When RuSi (phase not stated) is measured, the formation enthalpy is -67 kJ/mol (298 K).
Q: What does r²SCAN give for FeSi-type ruthenium monosilicide?
A: The formation energy from the elements is -0.65 eV per atom.

Q: What does PBEsol give for Rh (Cm)?
A: The formation energy from the elements is 0.10 eV per atom.

Q: What does r2SCAN+rVV10 give for RbInTeSe (R3m, rhombohedral)?
A: The formation energy from the elements is -0.88 eV per atom.

Task: estimate the r2SCAN+U result for La7BiNi8O16(O2)8 (P1, triclinic).
Answer: formation energy from the elements -1.76 eV per atom

Task: estimate the r²SCAN result for Ca7Mn16BeAs16 (Cm).
Answer: formation energy from the elements -0.81 eV per atom

Q: What does r²SCAN give for ordered Zr2Si2AsSe0.5S0.5 (P4/nmm, tetragonal)?
A: The formation energy from the elements is -1.06 eV per atom.

Task: estimate the r2SCAN+rVV10 result for Ba2SbF (R-3m, rhombohedral).
Answer: formation energy from the elements -2.15 eV per atom

Q: What does r²SCAN give for LiZr3Au2N (Fd-3m)?
A: The formation energy from the elements is -0.94 eV per atom.

Task: estimate the r2SCANh result for Li5TaMo5Se8 (P1).
Answer: formation energy from the elements -0.94 eV per atom

Q: What does r²SCAN give for calcium cobalt silicide (CaCo7Si3) (I4/mmm, tetragonal)?
A: The formation energy from the elements is -0.32 eV per atom.

Task: estimate the PBEsol result for scandium beryllium arsenide (Sc2BeAs) (Pmmn, orthorhombic).
Answer: formation energy from the elements -0.68 eV per atom

Task: estimate the r2SCAN+rVV10 result for platinum telluride (Pt8Te) (P-3m1, trigonal).
Answer: formation energy from the elements 0.08 eV per atom

Task: estimate the r²SCAN result for TiMo2As2S2 (P6_3/mmc, hexagonal).
Answer: formation energy from the elements -0.75 eV per atom

Q: What does r2SCAN+rVV10 give for magnesium vanadium sulfide (Mg2VS3) (P-3m1, trigonal)?
A: The formation energy from the elements is -1.53 eV per atom.

Q: What does r²SCAN give for the Fe-Ni compound FeNi2 (I4/mmm, tetragonal)?
A: The formation energy from the elements is -0.07 eV per atom.

Q: What does r2SCAN+rVV10 give for thallium tantalum sulfide (TlTaS2) (P6_3/mmc, hexagonal)?
A: The formation energy from the elements is -1.01 eV per atom.

Task: estimate the r²SCAN result for thallium indium gallium oxide (TlIn2GaO5) (Pnma, orthorhombic).
Answer: formation energy from the elements -1.69 eV per atom

Q: What does r²SCAN give for barium tantalum sulfide (Ba4Ta2S9) (Imm2, orthorhombic)?
A: The formation energy from the elements is -1.87 eV per atom.

Q: What does r²SCAN give for barium yttrium oxide (Ba3Y2O6) (Cmce, orthorhombic)?
A: The formation energy from the elements is -3.24 eV per atom.

Q: What does r²SCAN give for the K-Na compound K2Na13 (P4_2/mnm, tetragonal)?
A: The formation energy from the elements is 0.02 eV per atom.

Q: What does r²SCAN give for LiNb12C9O6 (C2/m, monoclinic)?
A: The formation energy from the elements is -1.29 eV per atom.

Task: estimate the r²SCAN result for sodium tungsten nitride (Na2W6N9) (P-62m, hexagonal).
Answer: formation energy from the elements -0.57 eV per atom

Task: estimate the r2SCAN+rVV10 result for Sr8Zn4Ta3SbO20F4 (P1, triclinic).
Answer: formation energy from the elements -3.02 eV per atom

Q: What does r²SCAN give for sodium silver telluride (NaAg2Te2) (P-3m1, trigonal)?
A: The formation energy from the elements is -0.39 eV per atom.

Task: estimate the PBEsol result for the Hf-Au-In compound HfAuIn (F-43m, cubic).
Answer: formation energy from the elements -0.44 eV per atom

Q: What does r2SCAN+rVV10 give for niobium indium carbide (Nb2In2C) (P-3m1, trigonal)?
A: The formation energy from the elements is -0.32 eV per atom.

Q: What does r2SCAN+rVV10 give for sodium bismuth oxide (NaBi3O8) (C2/m, monoclinic)?
A: The formation energy from the elements is -1.05 eV per atom.

Q: What does r2SCAN+rVV10 give for inverse perovskite Ba3PbO?
A: The formation energy from the elements is -1.65 eV per atom.

Task: estimate the r2SCAN+rVV10 result for strontium cadmium antimonide (SrCd2Sb2) (P-3m1, trigonal).
Answer: formation energy from the elements -0.64 eV per atom

Task: estimate the PBEsol result for RhTe (rhodium monotelluride) (P-3m1, trigonal).
Answer: formation energy from the elements -0.18 eV per atom

Task: estimate the r2SCAN+rVV10 result for Rb2Te3 (Cmc21).
Answer: formation energy from the elements -0.87 eV per atom

Q: What does r²SCAN give for hafnium niobium copper silicide (Hf2Nb3CuSi3) (Pnma, orthorhombic)?
A: The formation energy from the elements is -0.68 eV per atom.